DFT results

Formula & Symmetry & System & Functional & Remark & Result \\
\hline
NaSrLaF$_{6}$ & P3 & neutral H in an interstitial position, simulation box of 27 atoms & PBEsol+SOC & doubtful: differences from other cells or methods may come from unequal k-meshes, smearings or other settings & maximum atom-resolved spin moment 0.368 Bohr magnetons \\
K$_{2}$SrSnCl$_{6}$ & R3 & neutral Li in an interstitial position, 30-atom supercell, elemental reference states & DFT-r2SCAN & - & formation enthalpy -0.42 eV \\
K$_{4}$Si$_{2}$As$_{3}$P & Cm & - & DFT-r2SCAN & - & bulk elastic modulus 24 GPa \\
Ga$_{5}$Al$_{2}$As$_{6}$Sb & R3m & neutral Ga vacancy (site 4 of 5), simulation box of 42 atoms & HISS & - & calculated max. energy gap near E$_{F}$ 0.465 eV; calculated HOMO-LUMO energy gap ΔE$_{HL}$ 0.000 eV; maximum atom-resolved spin moment 0.339 Bohr magnetons \\
SrCa2Zn2 & C2/m & La substituting for Sr, 1 in 5 & SOGGA & doubtful: it includes the strain energy of another functional's geometry & ΔE$_{sub}$ 0.41 eV \\
MgPd$_{3}$P & - & film, in (010) orientation,, about 8 Å thick, orientation given in the ordered crystal's axes, with mercury in place of the outermost magnesium & HISS+SOC & - & calculated energy gap 0.00 eV \\
Cu$_{2}$Ga$_{2}$SeTe$_{3}$ & C2 & neutral Ga antisite on the Cu site, 32-atom supercell, elemental reference states & vdW-DF & doubtful: it includes the strain energy of another functional's geometry & formation enthalpy 1.74 eV \\
Mg$_{6}$S$_{5}$Se & C2/m & - & DFT-PBEsol & - & V/N 17.9 A^3/atom \\
HgBiAs & - & (11-20) film, about 8 Å thick, with In for the outermost Hg & DFT-HSE06 & - & calculated energy gap 0.00 eV \\
CaNi$_{4}$Sn$_{6}$(100) slab & I$\bar{4}$2m & 10.1 Å slab & DFT-r2SCAN & - & E$_{vac}$ − E$_{F}$ 4.31 eV \\
Y8C2Se3S & C2/m & - & PET-OMAD-S (machine-learned potential) & - & enthalpy of formation -1.26 eV/atom \\
Zr$_{4}$Fe$_{3}$RuCo$_{16}$ & P$\bar{4}$3m & - & DFT-PBEsol & - & net spin moment 1.23 μB/atom \\